crystal & space group & system & functional & remark & result \\
\hline
trigonal Hg₄Si₃GeTe₄ & P3m1 & - & HSE06 hybrid DFT & - & density of states within about 0.4 eV of the Fermi level 0.275 states/eV per atom \\
monoclinic ZrHf₂S₂Te₄ & C2/m & - & DFT-LDA & - & density of states within about 0.4 eV of the Fermi level 0.246 states/eV per atom \\
monoclinic FeNaS₂ & C2/m & - & SCAN & not the ground state; doubtful & density of states within about 0.4 eV of the Fermi level 0.612 states/eV per atom \\
monoclinic Sn₂MoHfS₈ & C2/m & at 2 GPa & vdW-DF3-opt2 & - & density of states within about 0.4 eV of the Fermi level 0.447 states/eV per atom \\
rhombohedral WVZr₂ & R3̄m & - & rev-vdW-DF2 & - & density of states within about 0.4 eV of the Fermi level 1.399 states/eV per atom; largest spin moment on one atom 1.774 μB \\
orthorhombic ordered FeSn₀.₅Ge₀.₅ & Immm & - & r2SCAN meta-GGA & - & density of states within about 0.4 eV of the Fermi level 0.595 states/eV per atom \\
orthorhombic ZrHf₂Sc₉ & Immm & -1.5% uniaxial strain along [010] & HSE06 hybrid DFT & - & density of states within about 0.4 eV of the Fermi level 1.235 states/eV per atom; energy relative to the unstrained cell 0.712 meV/atom; uniaxial stress, positive in tension -0.621 GPa \\
cubic germanium (Ge) & Ia3̄ & - & vdW-DF3-opt1 & - & density of states within about 0.4 eV of the Fermi level 0.227 states/eV per atom \\
hexagonal Pd₂Ge & - & - & HSE06 hybrid DFT & - & density of states within about 0.4 eV of the Fermi level 0.182 states/eV per atom \\
Ti2W2Co2CuPt & Fmmm & - & DFT (PBEsol) & - & density of states within about 0.4 eV of the Fermi level 0.922 states/eV per atom; shear modulus (Hill average) 92.55 GPa; Young's modulus (Hill average) 245.8 GPa; highest zone-centre vibration of the computed cell 322.6 cm⁻¹; energy of mixing from TiWCoPt and TiWCoCu in the Pmmm structure 12.24 meV/atom; Poisson's ratio (Hill average) 0.328 \\
tetragonal Zn₃PdIr₂ & P4/mmm & - & r2SCAN+D3(BJ)-ATM+SOC & - & density of states within about 0.4 eV of the Fermi level 0.520 states/eV per atom \\
tetragonal Cu₂Rh₄Zr₅Hf & I4mm & - & HISS & - & density of states within about 0.4 eV of the Fermi level 0.569 states/eV per atom \\